Calculated properties

Interstitial Ag in α-quartz SiO2 [P3221] (charge +1, atom: O with 2 Si at 1.65 Å and 1 Ag at 2.23 Å, 2.2 Å from the defect) was studied in r²SCAN, where its O Bader charge q (ground state) equals -1.58 e and its Δq_Bader(O) relative to the pristine bulk equals 0.04 e.
Within RPBE, the Si surface vacancy on CrB-structured ScSi(010) with mixed Sc–Si termination (unreconstructed surface, lowest-energy termination) (remark: not checked against measurements; uses lower magnetic states in which it wasn't relaxed) is found to have an effective formation energy (stoichiometric bulk reference, 300 °C) of 1.73 eV.